Compound	Symmetry	Method	Remark	MLIP activation barrier E_a for CO₂ dissociation from the gas phase at MLIP-optimized geometries [eV]	Activation energy for CO₂* dissociation (ML potential energies and geometries) [eV]	Energy of the CO₂ dissociation transition state, optimised and evaluated with a machine-learned interatomic potential [eV]	co-adsorption energy of neighbouring CO₂ fragments from a machine-learning interatomic potential at its own optimised geometries [eV]
tetragonal Y₂Bi₂Ni₂ThO₄ (001)	I4/mmm	PET-MAD, on structures that it relaxed and DFT didn't	on the Bi side of (001), nearest to Bi	3.18	3.42	3.18	2.66